First-principles data

Compound; Space group; Functional; Result
Ni15Zn4Ga; P4/mmm; r2SCAN; "mean atoms-in-molecules (AIM) basin volume for Ni 11.2 Å³; mean atoms-in-molecules (AIM) basin volume for Zn 10.4 Å³; mean atoms-in-molecules (AIM) basin volume for Ga 10.9 Å³"
Bi3In; C222, No. 21; r2SCAN+rVV10; "width of the hyperbolic frequency range 0.00 eV; average interband contribution to Im(ε) in the 800–2500 nm range 68"